Simulation summary

compound & symmetry & system & method & remark & result \\
\hline
ruthenium & P6₃/mmc & fully relaxed (10-10)[-12-10] shear deformation & r2SCAN & past the first instability in r2SCAN & shear stress (true) at 14% applied shear strain 22.7 GPa; shear stress (true) at 17.5% applied shear strain 23.8 GPa; shear stress (true) at 19.2% applied shear strain 23.3 GPa; shear stress (true) at 21% applied shear strain 21.8 GPa \\
Ti(NH)I3(ads) → TiI3(ads) + NH(ads) on mixed-terminated (N/Ti) TiN(100) & - & - & RPBE//rev-vdW-DF2 & this method puts whole depositions too far uphill & reaction energy with each species adsorbed separately 1.66 eV \\
amorphous phase of InGaZnO₄ (270 K/ps quench) & - & O atom (bonded to 2 Ga and 2 Zn; 2.66 Å from the defect) at an O vacancy holding one H (charge -1; as H on metal; the missing O was bonded to 1 In and 3 Zn; nearest metals In at 1.6 Å, In at 1.8 Å, Zn at 2.0 Å, Zn at 3.6 Å and In at 3.9 Å) & LAK on r²SCAN geometries & such values missed their lab check; a learned potential made the glass; metals trap two of the electrons, and in HSE06 such forms are almost never as stable as charge +1; includes a lasting rearrangement of the glass; the sign means little, as η is near 1 & ¹⁷O NMR quadrupolar coupling parameter C_Q -2.42 MHz \\
dissociation of adsorbed CH₃NCH₂ into CH₃NCH* and H* on Si-terminated CoSi₂(111) & - & - & harmonic transition-state theory on rev-vdW-DF2 & this method missed its lab check on barriers & log10 of the forward rate constant in s⁻¹ at 200 °C 7.0; log10 of the forward rate constant in s⁻¹ at 300 °C 8.3; log10 of the forward rate constant in s⁻¹ at 400 °C 9.2; base-10 logarithm of the per-site reverse rate constant in s⁻¹ at 300 °C and unit coverages 5.8; common logarithm of the reaction probability per molecule striking the surface from the gas at 300 °C 0.0 \\
gas-phase ion-pair formation e⁻ + W(NtBu)2(NMe2) → W(NtBu)2⁺ + NMe2⁻ + e⁻ & - & - & ωB97M-V//ωB97X-D3(BJ) & not checked against measurements & 0 K thermochemical limit for the reaction 10.17 eV \\
Ti(N(CH3)2)2Cl adsorbed on Al-terminated γ-TiAl(110) & - & - & rev-vdW-DF2 & this method missed its lab check & ΔE_form, energy zero set by solid Ti and CH₄, NH₃, HCl and H₂ gases -0.69 eV \\
isolated neutral Ti–La atom pair & - & state: lowest found, energy reference: free atoms & scalar-relativistic LDA & not checked against measurements & interaction energy at a separation of 0.7 Å 611.4 eV; interaction energy at a separation of 0.8 Å 380.7 eV; interaction energy at a separation of 0.9 Å 244.0 eV; interaction energy at a separation of 1 Å 153.8 eV; interaction energy at a separation of 1.1 Å 97.35 eV; interaction energy at a separation of 1.2 Å 62.60 eV \\
an isolated pair of neutral Sc and Hf atoms & - & lowest electronic state found, head-on collision, by centre-of-mass energy & scalar-relativistic LDA & not checked against measurements & minimum interatomic separation R_min in a collision at 300 eV 0.833 angstrom; minimum interatomic separation R_min in a collision at 1000 eV 0.609 angstrom; minimum interatomic separation R_min in a collision at 3000 eV 0.4355 angstrom \\
amorphous Al₂O₃ film on amorphous InGaZn₄O₇ & - & O atom (bonded to 2 Al at 1.84 to 1.94 Å and 2 Zn at 2.04 to 2.09 Å; 3.1 Å from the defect's centre; 0.1 Å into the amorphous Al2O3 from the interface) at C on O's site with added H (charge 0; spin moment 1 μB; 1.4 Å into the amorphous InGaZn4O7 from the interface) in a stack & HSE06 & one small model of the interface; includes a wider rearrangement of the stack; a lower structure may be missing & ground-state IAO charge of O -1.09 e \\
electron-induced cleavage of a free Ta(SiH₃)Cl₄ molecule into neutral TaCl₄, the SiH₃⁺ fragment ion and 2 outgoing electrons & - & - & B2GP-PLYP-D3(BJ)//ωB97X-D3(BJ) & not checked against measurements & 0 K thermochemical limit for the reaction 10.06 eV \\
SnF₄(001) surface & - & reaction Sn(acac)* + F* + Hacac(g) → Sn(acac)2* + HF(g) at a top Sn atom (originally bonded to 6 F), surface unit cell of 1.65 nm² & rev-vdW-DF2//r²SCAN+rVV10 & not checked against measurements & reaction energy of ligand uptake -0.20 eV \\
rutile TiO2 with 2 Al for Ti and 1 O vacancy in 16 formula units & - & lowest arrangement found, (110) film strained 50% of the way to the lattice of RuO2, space group Cm & r²SCAN+rVV10 & not checked against measurements; the rutile cell can't hold a distortion that may lower it; for one orientation of the dopants & energy cost of straining the stress-free cell 25.8 meV per formula unit; average in-plane normal stress (positive in tension) 3.7 GPa; in-plane strain εa imposed through the basal lattice constant (tensile > 0) -1.12 %; in-plane strain imposed via lattice parameter c (positive = tensile) 2.81 % \\
clean Cu(111) surface & - & reaction Hf(OtBu)4 → Hf(OtBu)3* + OtBu* (Hf(OtBu)4 = tetrakis(tert-butoxo)hafnium) at a full inhibitor layer of pyridine (bound by pyridine → C5H4N* + ½ H2; 4.7 per nm²), lateral cell area 1.48 nm², under 10 Pa of gas & transition-state theory on rev-vdW-DF2//r²SCAN+rVV10 & not checked against measurements; a surface atom is drawn up, over an unknown barrier; from a constrained structure, not a true saddle; the final products' energy is unknown; with estimated vibrations & log10 of the net rate per site in s⁻¹ at 150 °C, ignoring competing reactions -44.3; log10 of the net rate per site in s⁻¹ at 250 °C, ignoring competing reactions -36.7; log10 of the net rate per site in s⁻¹ at 350 °C, ignoring competing reactions -31.5 \\
gas-phase EI fragmentation CH₂FCHF + e⁻ → [C₂H₃F]⁺ + F + 2e⁻ & - & parent molecule: 1,2-difluoroethyl radical & B2GP-PLYP-D3(BJ)//ωB97X-D3(BJ) & not checked against measurements & 0 K thermochemical limit for the reaction 12.07 eV \\
hydroxylated α-Al₂O₃(0001) slab carrying 15.3 bridging OH groups per square nanometer of surface & - & Cl atom (in Cl3Ti; bonded to Ti; accepting an H bond from O; Cl-Ti 2.34 Å) of the adsorbed product of the step O-H* + TiCl4 → O-TiCl3* + HCl, surface coverage 0.73 nm⁻² & r²SCAN+rVV10 & the product may have lower forms & d(H···A) of the H-bond accepted from O 2.31 angstrom; vertical position with respect to the top non-H surface atom prior to adsorption 2.6 angstrom \\
Ni_Si in ScSi(010) (Sc-terminated, site depth 2.1 Å) & - & axes c < a < b & rev-vdW-DF2 & - & Ni height above the topmost atoms of the clean surface -1.88 angstrom; Δr(Ni) relative to the lattice site 0.19 angstrom; shortest Ni–Si distance 2.34 angstrom; shortest Ni–Sc distance 2.69 angstrom; QTAIM charge of Ni -1.57 e; maximum host-atom displacement 0.11 angstrom \\
Ge(100)-(2×1):H,OH (one of each per dimer, OH at the same end of every dimer in a row) & - & band of the C-H stretch of CH2 bonded to C and N (mixed with the symmetric C-H stretch of CH3 bonded to N; the lower in wavenumber of 2 such; one mode per cell) at the reacting site after the step O-H* + Hf(NEtMe)4 → O-Hf(NEtMe)3* + HNEtMe, 1.3 nm² supercell & PBEsol & the product may have lower forms & bond length averaged over the stretching bonds 1.114 angstrom \\
the reaction C2H2* → 2 CH* on Rh(111) precovered with 23.8 B per nm² & - & 1.01 nm² cell & rev-vdW-DF2 & this method missed its lab check on clean surfaces' barriers; the surface itself rearranges; the layer rearranges into a lower form than its reference; the layer has a lower arrangement that the search missed; counts from the reactant's rearranged layer; the top may be too high, as its layer is in a higher form than the reactant's & transition-state energy relative to the adsorbed reactant 1.04 eV; activation energy of the reverse reaction from the separately adsorbed products 1.30 eV \\
gas-phase reaction GaCl(NMe2)2 → GaCl(NMe2) + NMe2 & - & - & a collision-limit estimate on ωB97M-V//PBE0-D3(BJ) & not checked against measurements & log10 k∞ (s⁻¹), upper bound, 200 °C -13.6; log10 k∞ (s⁻¹), upper bound, 300 °C -7.8; log10 k∞ (s⁻¹), upper bound, 400 °C -3.7 \\
prereaction complex for the ligand exchange RuF₅(g) + SiH₂Cl₂(g) → RuClF₄(g) + SiH₂ClF(g) & - & spin quartet & ωB97X-D3(BJ) & - & interatomic distance R(Ru-F) for the bond cleaved during the reaction 1.86 angstrom; Ru-F Mayer bond order (bond broken by the reaction) 0.76; interatomic distance R(Si-Cl) for the bond cleaved during the reaction 2.13 angstrom; Si-Cl Mayer bond order (bond broken by the reaction) 0.87; Ru–Cl separation for the bond created by the reaction 2.48 angstrom; Mayer bond index of the Ru-Cl bond that the reaction creates 0.55 \\
gas-phase reaction BBr3(CO) → BBr3 + CO & - & - & ωB97M(2)//PBE0-D3(BJ) & this method missed its lab check & bond dissociation energy at 298 K (as an enthalpy) 3.0 kJ mol⁻¹ \\
Si site occupied by Y in a stack of amorphous SiO₂ between two Ru(0001) contacts with an extra 1.1 O per nm² & - & interface 1, 2.6 Å from the electrode's outermost plane, site with 4 O neighbours, 10.5×10¹³ per cm² & LAK & one site in one model; another form of the defect shifts it differently; only its sign was checked against measurements & Δφbn (positive if EWF rises) 0.59 eV \\
gas-phase EI fragmentation GeCl₃I + e⁻ → [GeCl₂I]⁺ + Cl + 2e⁻ & - & - & ωB97M-V//ωB97X-D3(BJ) & not checked against measurements & 0 K thermochemical limit for the reaction 11.82 eV \\
Ir & Fm-3m & Nb on Ir's site at the top of the slip by 1/6[11-2] on (111) & RPBE on r²SCAN geometries & not checked against measurements & segregation energy at the site closest to the fault plane (negative = bound) -0.050 eV; E_seg at the most stable site near the fault, negative for binding -0.169 eV \\
gas-phase Re(O)H fragmenting into ReH and atomic oxygen & - & - & B2GP-PLYP-D3(BJ)//ωB97X-D3(BJ) & not checked against measurements; includes a large, rough spin-orbit shift; a ground state's spin is unsure & dissociation energy at 0 K 6.57 eV \\
dimolybdenum nitride & I4₁/amd & cobalt diffusion via vacancies, on the Mo sublattice, in a pair with one Mo vacancy & HSE06 on r²SCAN geometries & not checked against measurements; the host's order may not be its lowest; the perfect host can distort, which makes this less sure; a lower path may be missing; a hybrid on so coarse a k-mesh is unreliable in a metal; activation energies built on it missed their lab check & barrier to long-range 3D migration 2.98 eV \\
titanium disilicide & Fddd & vacancies created by randomly removing Si atoms, 6.2 defects per 100 lattice sites, i.e. 9% of the Si sublattice & r²SCAN on PBEsol geometries & - & density of states at the Fermi level 0.47 states/(eV atom) \\
reaction Co(Cp)* → Co(cyclo[CCHCHCHCH])* + H* on Co/Si-terminated CoSi(100) precovered with 13.7 Si per nm² & - & 1.17 nm² surface supercell & harmonic transition-state theory on r²SCAN+rVV10//rev-vdW-DF2 & the same calculation in rev-vdW-DF2 missed its lab check on clean surfaces' barriers; the surface itself rearranges; the layer rearranges into a higher form than its reference, and a lower one may exist; the slab's lower magnetic state isn't used & log10 of the forward rate constant in s⁻¹ at 200 °C -5.3; log10 of the forward rate constant in s⁻¹ at 300 °C -2.2; log10 of the forward rate constant in s⁻¹ at 400 °C -0.1 \\
amorphous In-Ga-Zn oxide (In:Ga:Zn = 1:1:4) & - & O atom (bonded to 1 Ga and 3 Zn; 3.52 Å from the defect) at interstitial H (charge +1; as a hydroxyl; nearest metals Zn at 2.5 Å, Zn at 2.5 Å, In at 2.6 Å, Zn at 2.7 Å and In at 2.7 Å) & HSE06 on r²SCAN geometries & such values missed their lab check; a learned potential made the glass; includes a lasting rearrangement of the glass & ¹⁷O NMR quadrupolar coupling parameter C_Q -3.99 MHz \\
NiAl (110) surface, bare before adsorption, with 8.7 × 10¹⁴ N atoms/cm² adsorbed & - & surface unit cell of 0.92 nm² & r²SCAN+rVV10 & a rebuilt layer, which a real surface needn't reach; r2SCAN+rVV10's magnetism here may be an artefact; this coverage is unstable against its neighbours, or a lower structure was missed & mean QTAIM (Bader) atomic charge in the starting surface, surface Al subsequently bonded to 2 added N 1.51 e; mean QTAIM (Bader) atomic charge of surface Al in the modified surface, 2 added N attached 2.19 e; ⟨d(Al–Ni)⟩ of the intact back bonds before modification for surface Al bonded to 2 of the added N atoms 2.510 angstrom; average length of the unbroken Al–Ni back bonds after surface modification, for surface Al atoms with 2 added N attached 2.641 angstrom \\
SiH2(NEt2)2 adsorbed on bare monoclinic HfO2(-111) & - & associative (non-dissociative) adsorption at 0.57 nm⁻² & r²SCAN+rVV10 & - & surface deformation energy 0.82 eV; adsorbate preparation energy 1.79 eV; adsorbate-slab interaction energy, excluding deformation energies -4.73 eV; dispersion component of the adsorption energy from the nonlocal correlation functional -0.90 eV \\
alpha-Si3N4 & P31c & Fe on Si's site, on the 6c site with 4 N neighbours at a mean 1.74 Å, in the growth that favours it most, with chemical potentials relative to the elements of 0 eV for Fe and -1.6 eV for Si & r²SCAN with HSE06 band edges & not checked against measurements & E_f(q = +1, EF = E_VBM) 2.49 eV; E_f(q = 0, EF = E_VBM) 3.21 eV; E_f(q = -1, EF = E_VBM) 4.89 eV; E_f(q = -2, EF = E_VBM) 9.23 eV; defect formation enthalpy with the Fermi energy at midgap 1.83 eV \\